Simulation summary

Compound & System & Method & Remark & Isotropic ²⁷Al hyperfine coupling a [MHz] & Axial ²⁷Al hyperfine coupling b (A∥ = a + 2b) [MHz] \\
\hline
theta-Al$_{2}$O$_{3}$ & missing Al atom, charge -2, spin 1/2, on the Al site with 4 O at a mean 1.77 Å, about Cs symmetry, nucleus: Al with 4 O at 1.75 to 1.80 Å, 3.13 Å from the atom with the most spin, mean of 2 alike & DD-PBE0 on HSE06 geometries & the isotropic part lacks core polarization & -1.10 & 0.58 \\
w-AlN & Ge dopant on a N site, charge 0, spin 1/2, about C1 symmetry, nucleus: Al with 3 N at 1.85 to 1.89 Å and 1 Ge at 2.27 Å, 2.27 Å from the atom with the most spin & hybrid DFT (HSE06) & the isotropic part lacks core polarization & 74.6 & 14.1 \\